When a freestanding HfO2 membrane with (100) faces and 4 cation layers, derived from the centrosymmetric Pbcn polymorph (indices in the a, b, c = 4.9, 5.7, 5.2 Å setting, adsorbate-free) is calculated with PBEsol on r2SCAN+rVV10 geometries (remark: not checked against measurements; it may have no barrier to the lower form; only metastable), the E_surf (mean of both faces) is 1.93 J/m2, the relative energy with the bulk monoclinic (P21/c) phase set to zero is 1027.0 meV per cation and the unsigned vacuum potential jump ΔV_vac between opposite faces is 0.00 eV.
When a substrate-free ZrO2 film 6 cation layers thick, cut parallel to the (001) plane of the antipolar Pbca crystal (indexed using lattice parameters 10.1, 5.3 and 5.1 Å, applied biaxial strain of +1.5%, nothing adsorbed) is calculated with PBEsol on r2SCAN+rVV10 geometries (remark: not checked against measurements; it may have no barrier to the lower form; only metastable), the E_surf (mean of both faces, relative to the equally strained crystal) is 1.57 J/m2, the energy above the unstrained bulk P21/c phase is 515.5 meV per cation and the unsigned vacuum potential jump ΔV_vac between opposite faces is 0.00 eV.
We ran PBEsol on the (2-1-10) surface plane of cobalt (Co) (No. 194) (non-reconstructed, misoriented from (10-10), terraces capped by a narrowly spaced plane pair, energetically preferred edge termination at the PBEsol level, its lowest-coordination site being Co with 7 nearest neighbors) (remark: not checked against measurements) and found that its E_surf is 2.94 J/m2. In the lab, Co (phase not stated) shows a mean surface energy of 1.95 J/m² (at melting point).
We ran PBEsol on r2SCAN+rVV10 geometries on a free-standing (001) film of 2 cation layers cut from tetragonal (P42/nmc) Hf0.5Zr0.5O2 (indexed on a 3.6 × 3.6 × 5.2 Å cell, Hf and Zr in alternate planes, with 2 H2O taken up on each face per 26 Å² cell) (remark: the same calculation in r2SCAN+rVV10 missed its lab check; it may have no barrier to the lower form; only metastable) and found that its E_surf (mean of both faces, relative to the crystal and free H2O at 0 K) is -0.11 J/m2.
When the (597) surface plane of nickel disilicide (NiSi2) (CaF₂ structure, non-reconstructed, cut off-axis from (111), complete Si–Ni–Si sandwich atop each terrace, step-edge termination with the third lowest PBEsol energy midway between the Si-rich and Ni-rich limits, fewest neighbors on Ni (4), 1 fewer Si per edge repeat than bulk and terraces account for) is calculated with r2SCAN+rVV10 on rescaled PBEsol geometries (remark: not checked against measurements), the E_surf (chemical potentials midway between the pure elements' limits) is 1.56 J/m2.
We ran one-shot HSE06 on r2SCAN+rVV10 orbitals and geometries on an isolated slab of 6 cation layers cleaved from bulk rutile GeO2 (P42/mnm) along the (100) plane (2 by 2 cell, each surface having taken up 5 H2O for every 51 Å²) (remark: the same calculation in r2SCAN+rVV10 missed its lab check) and found that its E_surf (mean of both faces, relative to the crystal and free H2O at 0 K) is -0.23 J/m2 and its ΔE_ads per H2O vs. the bare slab (exothermic if negative) is -0.804 eV.